Computed values

Formula & Symmetry & Case & Method & Remark & Surface formation energy [J/m2] \\
\hline
(010) TiGeO₄ surface & Cmmm & thickness t = 6.4 Å & SevenNet-0 (machine-learned potential) & - & 0.50 \\
(11-20) Cd₂SSe surface & R-3m & thickness t = 5.9 Å & PET-MAD-S 1.6 (machine-learned potential) & - & 0.78 \\
wurtzite ZnO & P63mc & (10-10) surface, 11.4 Å film & DFT (PBE) & - & 0.86 \\
Tl₂AlInSe₄ (thallium aluminum indium selenide) & I-42m & (100) slab, thickness t = 12.0 Å & PET-OMat-S (machine-learned potential) & - & 0.11 \\
(10-10) TiNb₂CN₂ surface & P-3m1 & thickness t = 8.1 Å & DFT-LDA & doubtful: it includes the strain energy of another functional's geometry & 3.08 \\
(001) anatase hafnium dioxide surface & I4₁/amd & thickness t = 13.1 Å & DFT (PBE) & doubtful: it includes the strain energy of another functional's geometry & 1.21 \\
(100) hafnium silicon selenide surface & P4/nmm & thickness t = 3.6 Å & DFT (PBEsol) & doubtful: it includes the strain energy of another functional's geometry & 1.48 \\
(100) D023-ZrGa₃ surface & - & thickness t = 10.0 Å & r2SCAN meta-GGA & doubtful: it includes the strain energy of another functional's geometry & 1.41 \\